{"compound": "ZnCdGe2P2As2", "space_group": "C2", "method": "r²SCAN", "bulk modulus [GPa]": 73}
{"compound": "In3BNP3", "space_group": "Cm, No. 8", "method": "GGA-PBEsol", "formation energy [eV/atom]": -0.1}
{"compound": "indium(I) sulfide", "space_group": "P21/m, No. 11", "method": "r²SCAN", "calculated band gap [eV]": 0.0}
{"compound": "Mg2Sc3Ni3", "space_group": "P63/mcm, No. 193", "system": "Mn_Ni, 1 of 12 replaced", "method": "r²SCAN", "substitution energy [eV]": 1.2}
{"compound": "L10 NbIr", "system": "Pd_Nb, 1 of 16 replaced", "method": "r²SCAN", "remark": "doubtful", "substitution energy [eV]": 0.4}
{"compound": "LaBi2AlO6", "space_group": "R3, No. 146", "system": "V_O⁰ (3-fold site), 30-site supercell", "method": "HSE", "calculated widest gap near the Fermi level [eV]": 1.387, "calculated gap between filled and empty levels [eV]": 1.192}
{"compound": "Ta2AlC MAX phase", "space_group": "P63/mmc", "system": "neutral B interstitial, 32-atom cell", "method": "LDA", "density of states within about 0.4 eV of the Fermi level [states/eV per atom]": 0.361}
{"compound": "Pt2Si", "space_group": "I4/mmm", "system": "Pb substituting for Si, 1 in 8", "method": "mBEEF", "density of states within about 0.4 eV of the Fermi level [states/eV per atom]": 0.264}
{"compound": "CaMn2Bi2", "space_group": "P-3m1, No. 164", "system": "V_Mn⁰, 30-atom cell, chemical potentials of the pure elements", "method": "GGA-PBEsol", "formation energy [eV]": -0.1}
{"compound": "SnPb5O8", "space_group": "P-1, No. 2", "method": "r²SCAN+rVV10", "mean electron effective mass [m_e]": 0.93}
{"compound": "CaMgY2O8", "space_group": "Cm", "method": "r²SCAN", "calculated band gap [eV]": 0.0}
{"compound": "Fe2Ni5", "space_group": "R-3m, No. 166", "system": "Au_Ni (next to 12 Ni), doped with 20% gold", "method": "GGA-PBEsol", "lattice constant a [Å]": 2.581, "lattice constant c [Å]": 43.10, "mean distance from the doped site to its 12 nearest neighbours [Å]": 2.653, "change in volume per atom [%]": 11.90}
{"compound": "Y2Pd3RhGe4", "space_group": "P-4m2, No. 115", "system": "V_Pd⁰ (5-fold site), 40-site supercell", "method": "optB88-vdW", "density of states within about 0.4 eV of the Fermi level [states/eV per atom]": 0.520}
{"compound": "SrY2Te4", "space_group": "P2/m", "system": "neutral H interstitial, 28-atom cell, from the pure elements", "method": "SCAN", "remark": "doubtful: it includes the strain energy of another functional's geometry", "formation energy [eV]": 1.7}
{"compound": "melilite-type K2CoV2O7", "system": "F_O (next to 2 V), 1 of 14 replaced", "method": "r²SCAN+rVV10", "net spin moment of the cell [μB]": 7, "largest spin moment on one atom [μB]": 2.492}
{"compound": "Au3Ag2Sn3(11-20) surface", "space_group": "P63/mcm, No. 193", "system": "8.2-Å-thick slab", "method": "HSE", "calculated band gap [eV]": 0.0}